Simulation summary

## gaseous B2Cl4, name: diboron tetrachloride
binary-encounter-Bethe (BEB) theory on Hartree-Fock orbitals with an ωB97M-V threshold results
remark: not checked against measurements
σ$_{max}$ (total electron-impact ionization): 14.9 Å²
electron energy at the ionization cross section maximum: 72 eV

## gaseous GaMe3(C2H4), name: (ethylene)trimethylgallium
binary-encounter-Bethe (BEB) theory on Hartree-Fock orbitals with an ωB97M-V threshold results
remark: not checked against measurements
σ$_{max}$ (total electron-impact ionization): 17.6 Å²
electron energy at the ionization cross section maximum: 73 eV

## gaseous Ir(iPr-amd)(CO), name: carbonyl(N,N'-diisopropylacetamidinato)iridium
binary-encounter-Bethe (BEB) theory on Hartree-Fock orbitals with an ωB97M-V threshold results
remark: not checked against measurements; Hartree-Fock's electronic state may differ from DFT's
σ$_{max}$ (total electron-impact ionization): 33.2 Å²
electron energy at the ionization cross section maximum: 78 eV

## gaseous TiF(NH3), name: amminefluorotitanium
binary-encounter-Bethe (BEB) theory on Hartree-Fock orbitals with an ωB97M-V threshold results
remark: not checked against measurements; Hartree-Fock's electronic state may differ from DFT's; a ground state's spin is unsure
σ$_{max}$ (total electron-impact ionization): 8.17 Å²
electron energy at the ionization cross section maximum: 78 eV

## gaseous HfHCl, name: chlorohydridohafnium
binary-encounter-Bethe (BEB) theory on Hartree-Fock orbitals with an ωB97M-V threshold results
remark: not checked against measurements; Hartree-Fock's electronic state may differ from DFT's; spin-contaminated
σ$_{max}$ (total electron-impact ionization): 8.95 Å²
electron energy at the ionization cross section maximum: 60 eV

## gaseous SeO2Cl, name: chlorodioxoselenium
binary-encounter-Bethe (BEB) theory on Hartree-Fock orbitals with an ωB97M-V threshold results
remark: not checked against measurements; its ionization threshold is unsure
σ$_{max}$ (total electron-impact ionization): 8.19 Å²
electron energy at the ionization cross section maximum: 86 eV

## gaseous SiCl2(OH2), name: aquadichlorosilicon
binary-encounter-Bethe (BEB) theory on Hartree-Fock orbitals with an ωB97M-V threshold results
remark: not checked against measurements
σ$_{max}$ (total electron-impact ionization): 11.6 Å²
electron energy at the ionization cross section maximum: 70 eV

## gaseous Te(NMe2)2, name: bis(dimethylamido)tellurium
binary-encounter-Bethe (BEB) theory on Hartree-Fock orbitals with an ωB97M-V threshold results
remark: not checked against measurements
σ$_{max}$ (total electron-impact ionization): 20.2 Å²
electron energy at the ionization cross section maximum: 70 eV

## gaseous ZnMe(SiMe3), name: methyl(trimethylsilyl)zinc
binary-encounter-Bethe (BEB) theory on Hartree-Fock orbitals with an ωB97M-V threshold results
remark: not checked against measurements
σ$_{max}$ (total electron-impact ionization): 18.4 Å²
electron energy at the ionization cross section maximum: 70 eV

## gaseous Te(OH)(OEt), name: ethoxo(hydroxo)tellurium
binary-encounter-Bethe (BEB) theory on Hartree-Fock orbitals with an ωB97M-V threshold results
remark: not checked against measurements
σ$_{max}$ (total electron-impact ionization): 12.9 Å²
electron energy at the ionization cross section maximum: 76 eV

## gaseous PMe2(NEt2), name: (diethylamino)dimethylphosphine
binary-encounter-Bethe (BEB) theory on Hartree-Fock orbitals with an ωB97M-V threshold results
remark: not checked against measurements
σ$_{max}$ (total electron-impact ionization): 22.3 Å²
electron energy at the ionization cross section maximum: 72 eV

## gaseous COS, name: carbonyl sulfide
binary-encounter-Bethe (BEB) theory on Hartree-Fock orbitals with an ωB97M-V threshold results
σ$_{max}$ (total electron-impact ionization): 5.76 Å²

## gaseous SiOF(OH), name: fluoro(hydroxo)oxosilicon
binary-encounter-Bethe (BEB) theory on Hartree-Fock orbitals with an ωB97M-V threshold results
remark: not checked against measurements
σ$_{max}$ (total electron-impact ionization): 6.46 Å²
electron energy at the ionization cross section maximum: 98 eV

## gaseous H2SO4, name: sulfuric acid
binary-encounter-Bethe (BEB) theory on Hartree-Fock orbitals with an ωB97M-V threshold results
σ$_{max}$ (total electron-impact ionization): 7.80 Å²

## gaseous ClO2F, name: fluorodioxochlorine
binary-encounter-Bethe (BEB) theory on Hartree-Fock orbitals with an ωB97M-V threshold results
remark: not checked against measurements
σ$_{max}$ (total electron-impact ionization): 5.69 Å²
electron energy at the ionization cross section maximum: 110 eV

## gaseous HfCp(OMe), name: (cyclopentadienyl)(methoxo)hafnium
binary-encounter-Bethe (BEB) theory on Hartree-Fock orbitals with an ωB97M-V threshold results
remark: not checked against measurements; Hartree-Fock's electronic state may differ from DFT's; spin-contaminated
σ$_{max}$ (total electron-impact ionization): 20.6 Å²
electron energy at the ionization cross section maximum: 70 eV